| Formula | Symmetry | Functional | Remark | Result |
|---|---|---|---|---|
| Ge2Si2C | R3m, no. 160 | GFN1-xTB (tight binding) | - | density of states within about 0.2 eV of the Fermi energy 0.082 states/eV per atom |
| ScTlF6 | R-3, no. 148 | hybrid DFT (HSE06) | without LO-TO splitting | highest Γ-point phonon frequency 613 cm-1 |